MgZrInC (P-6m2, no. 187), neutral Mg_In (next to 6 In and 6 Zr), 32-atom host supercell; rev-vdW-DF2; density of states N(E) averaged over approximately EF ± 0.4 eV: 0.342 states/eV per atom
AgIn (Pm, no. 6); PBEsol; density of states N(E) averaged over approximately EF ± 0.4 eV: 0.307 states/eV per atom
B2 MgAu (Pm-3m, no. 221); WC; density of states N(E) averaged over approximately EF ± 0.4 eV: 0.276 states/eV per atom
SnPtTe4 (P2/m), Bi substituting for Sn, 1 in 4; r²SCAN; density of states N(E) averaged over approximately EF ± 0.4 eV: 0.386 states/eV per atom
NaSn₅ (P-42₁m, no. 113), Sb_Sn (9-fold site), substituted fraction x = 1/20; AM05; density of states N(E) averaged over approximately EF ± 0.4 eV: 0.255 states/eV per atom
D022 VAl₃ (I4/mmm, no. 139), Ta_V, 11.1% Ta-doped; PBE; density of states N(E) averaged over approximately EF ± 0.4 eV: 0.281 states/eV per atom
In₃Ga₃TeSe₅ (Pm, no. 6); PBE; density of states N(E) averaged over approximately EF ± 0.4 eV: 0.395 states/eV per atom
CSi₂ (P3m1, no. 156); PBE; density of states N(E) averaged over approximately EF ± 0.4 eV: 0.218 states/eV per atom